First-principles data

[HSE06 on r²SCAN geometries] amorphous In2O3, O atom (bonded to 3 In; to 4 In without the defect; 3.61 Å from the defect) at an O vacancy holding one H (charge +1; as H on metal; the missing O was bonded to 3 In; nearest metals In at 2.1 Å, In at 2.2 Å, In at 2.3 Å, In at 3.1 Å and In at 3.2 Å) (remark: such values missed their lab check; a learned potential made the glass): ¹⁷O NMR quadrupolar coupling parameter C_Q = -3.43 MHz
[r²SCAN ΔSCF on r²SCAN+rVV10 geometries] α-cristobalite SiO2 (101) with silanol number α_OH = 4.9 nm⁻² (single silanols), surface O atom (bonded to Si, and to Sb of the adsorbate; 0.4 Å below the adsorbate-free surface's top heavy atom) beside the adsorbed product of the step O-SbCl2* + H2O → O-SbCl(OH)* + HCl (earlier: SbCl3 binds at O-H and loses Cl as HCl), adsorbate coverage of 0.61 per nm² (remark: its lab check passed, but had no case like this; the product may have lower forms; less sure, as electrons probably drifted into a level that the hole pulls down): O 1s binding energy (referenced to the vacuum level of the adsorbate-free surface, calibrated to one measured line) = 537.20 eV, XPS chemical shift of O 1s from the substrate component = -0.78 eV, ΔBE_final(O 1s) vs. substrate peak = -0.62 eV